Calculated properties

Compound	Case	Functional	Remark	Solute segregation energy from its most stable site in bulk Ru to the most favourable segregation site (negative for exothermic segregation) [eV]
Si at a (10-13)[1-210] STGB in hcp Ru	GB solute coverage = 1.5 atoms nm⁻²	PBEsol	the same calculation in r2SCAN missed its lab check	-0.72